First-principles data

PBEsol run on Pt5CoCu4Bi2 (Cm) finished: first-shell ⟨d⟩ at the Pt site = 2.763 Å